Simulation summary

We ran r²SCAN+rVV10 on a C atom (in C2H5; bonded to 3 H and C) of reacted ZnEt2 (split into C2H5Zn (on Mo) and C2H5 (on Mo)) on Mo(110), with half a layer of O in threefold hollows (2×1) (coverage 0.89 per nm²) (remark: other products may be lower) and found that its minimum bond distance r_min(C–H) is 1.09 Å, its largest bonded C–H distance is 1.10 Å, its d(C–C) is 1.53 Å and its height relative to the topmost heavy atom of the surface before adsorption is 1.8 Å.
We ran RPBE//rev-vdW-DF2 on dissociation of adsorbed CH3CO into adsorbed CH2CO and an adsorbed H atom on Si-terminated IrSi(011) (axes b < a < c) (remark: not checked against measurements) and found that its energy change of the surface reaction, each species adsorbed on its own is 0.43 eV.
When the displacement of one H2O from [Ag(CN)(H2O)] by CN⁻ to yield [Ag(CN)2]⁻ in water (ligand, in any protonation state: cyanide) is calculated with r²SCAN-D4/SMD//B3LYP-D4 with 12 explicit outer waters (remark: the same calculation in ωB97M-V/SMD missed its lab check; the method's mean absolute error on like measurements is 1.9 log units), the binding constant expressed as log10 K at 25 °C is 10.1.
We ran optB88-vdW//r²SCAN+rVV10 on an inhibitor layer of 1,2-ethanedithiol (bound by ethanedithiol → C2H5S2* + ½ H2) on bare (111) face of copper (simulation cell cross-section 1.48 nm²) (remark: r2SCAN+rVV10 missed its lab check on layers' densities and losses) and found that its number of molecules per unit area at saturation (until sites run out or further molecules gain over 1.2 eV less than the first) is 6.1 molecules per nm².